First-principles data

Calculations on Zr2AgZn in P4/mmm, #123 with r²SCAN yield a field gradient Vzz (Zn) of -2.18 ×10²¹ V/m², a field gradient's asymmetry (Zn) of 0.00, a quadrupole coupling size (Zn) of 6.44 MHz and a highest NQR line (Zn) of 1.93 MHz. Calculations on Ca2Ni3AlAs4 in P-4m2, #115 with r²SCAN yield a field gradient Vzz (Ca) of 0.88 ×10²¹ V/m², a field gradient's asymmetry (Ca) of 0.24, a quadrupole coupling size (Ca) of 0.867 MHz, a highest NQR line (Ca) of 0.185 MHz, a field gradient Vzz (Al) of -0.42 ×10²¹ V/m² and a field gradient's asymmetry (Al) of 0.00. With r²SCAN+rVV10, we obtain for Na4ZnP2 in R-3m, #166 a field gradient Vzz (Zn) of -17.7 ×10²¹ V/m², a field gradient's asymmetry (Zn) of 0.00, a quadrupole coupling size (Zn) of 52.3 MHz, a highest NQR line (Zn) of 15.7 MHz, a field gradient Vzz (P) of 2.35 ×10²¹ V/m² and a field gradient's asymmetry (P) of 0.00. Calculations on SrIn2Se2S2 in Cccm, #66 with r²SCAN+rVV10 yield a field gradient Vzz (Sr) of 2.25 ×10²¹ V/m², a field gradient's asymmetry (Sr) of 0.50, a quadrupole coupling size (Sr) of 16.6 MHz, a highest NQR line (Sr) of 2.71 MHz, a field gradient Vzz (In) of -9.10 ×10²¹ V/m² and a field gradient's asymmetry (In) of 0.45. Calculations on Sr3CeS7 in Imm2, #44 with r²SCAN+rVV10 yield a field gradient Vzz (Ce) of -5.97 ×10²¹ V/m² and a field gradient's asymmetry (Ce) of 0.75. Calculations on Y5CuPb3 in P63/mcm, #193 with r²SCAN yield a field gradient Vzz (Cu) of -3.72 ×10²¹ V/m², a field gradient's asymmetry (Cu) of 0.00, a quadrupole coupling size (Cu) of 19.8 MHz, a highest NQR line (Cu) of 9.89 MHz, a field gradient Vzz (Pb) of 24.2 ×10²¹ V/m² and a field gradient's asymmetry (Pb) of 0.14. Calculations on YCo9Al2 in P4/mbm, #127 with r²SCAN yield a field gradient Vzz (Y) of -3.24 ×10²¹ V/m², a field gradient's asymmetry (Y) of 0.00, a field gradient Vzz (Al) of -0.85 ×10²¹ V/m², a field gradient's asymmetry (Al) of 0.39, a quadrupole coupling size (Al) of 3.00 MHz and a highest NQR line (Al) of 0.875 MHz. With r²SCAN, we obtain for Sr2Ga5Al3 in Ibam a field gradient Vzz (Sr) of 1.56 ×10²¹ V/m², a field gradient's asymmetry (Sr) of 0.05, a quadrupole coupling size (Sr) of 11.5 MHz and a highest NQR line (Sr) of 1.91 MHz. With r²SCAN, we obtain for LiAgPtF6 in P-31c, #163 a field gradient Vzz (F) of 20.8 ×10²¹ V/m² and a field gradient's asymmetry (F) of 0.23. Calculations on LiPdRhF6 in P-31c, #163 with r²SCAN yield a field gradient Vzz (Li) of -0.038 ×10²¹ V/m², a field gradient's asymmetry (Li) of 0.00, a quadrupole coupling size (Li) of 0.037 MHz, a highest NQR line (Li) of 0.019 MHz, a field gradient Vzz (Rh) of -2.50 ×10²¹ V/m² and a field gradient's asymmetry (Rh) of 0.00. Calculations on YSc2Mg in P4/mmm, #123 with r²SCAN yield a field gradient Vzz (Y) of -2.55 ×10²¹ V/m², a field gradient's asymmetry (Y) of 0.00, a field gradient Vzz (Sc) of 1.08 ×10²¹ V/m², a field gradient's asymmetry (Sc) of 0.00, a quadrupole coupling size (Sc) of 5.75 MHz and a highest NQR line (Sc) of 1.23 MHz. Calculations on Mg2ZrPd in Cmcm, #63 with r²SCAN yield a field gradient Vzz (Mg) of -1.02 ×10²¹ V/m², a field gradient's asymmetry (Mg) of 0.19, a quadrupole coupling size (Mg) of 4.89 MHz, a highest NQR line (Mg) of 1.46 MHz, a field gradient Vzz (Zr) of 7.57 ×10²¹ V/m² and a field gradient's asymmetry (Zr) of 0.73. Calculations on Ba3ZrTa4O15 in P4/mbm, #127 with r²SCAN yield a field gradient Vzz (Zr) of -16.1 ×10²¹ V/m², a field gradient's asymmetry (Zr) of 0.47, a quadrupole coupling size (Zr) of 68.6 MHz, a highest NQR line (Zr) of 19.8 MHz, a field gradient Vzz (Ta) of -14.4 ×10²¹ V/m² and a field gradient's asymmetry (Ta) of 0.56. Calculations on cubic Pb2MgTeO6 with r²SCAN yield a field gradient Vzz (Pb) of 0.00 ×10²¹ V/m², a field gradient Vzz (Mg) of 0.00 ×10²¹ V/m², a field gradient Vzz (Te) of 0.00 ×10²¹ V/m², a field gradient Vzz (O) of 9.58 ×10²¹ V/m², a field gradient's asymmetry (O) of 0.00 and a quadrupole coupling size (O) of 5.93 MHz. Calculations on TiF in R-3m with r²SCAN+U+rVV10 yield a field gradient Vzz (Ti) of -1.30 ×10²¹ V/m², a field gradient's asymmetry (Ti) of 0.00, a quadrupole coupling size (Ti) of 7.78 MHz, a highest NQR line (Ti) of 1.67 MHz, a field gradient Vzz (F) of -1.63 ×10²¹ V/m² and a field gradient's asymmetry (F) of 0.00. With r²SCAN+rVV10, we obtain for Cs2CuBr5 in I4mm, #107 a field gradient Vzz (Cs) of 5.36 ×10²¹ V/m², a field gradient's asymmetry (Cs) of 0.01, a quadrupole coupling size (Cs) of 0.445 MHz, a highest NQR line (Cs) of 0.095 MHz, a field gradient Vzz (Cu) of -13.6 ×10²¹ V/m² and a field gradient's asymmetry (Cu) of 0.00.